Simulation summary

a single W adatom on Al(111) with Pb in a quarter of its top layer was studied in r²SCAN+rVV10 (remark: the added element's arrangement is assumed), where its distance to the closest Al atom at the transition state for the easiest surface hop equals 2.35 Å, its vertical distance above the clean surface's outermost atom at the saddle of the minimum-barrier hop equals 0.24 Å and its absolute value of the Hirshfeld-projected spin moment on the adatom, easiest-hop TS equals 0.30 μ_B.